{"formula": "CaGeSiO5(110) slab", "sg": "C2/c, #15", "case": "top layer O, then Ca, from the bulk band edges", "xc": "DFT-HSE06", "electron affinity χ [eV]": 3.10}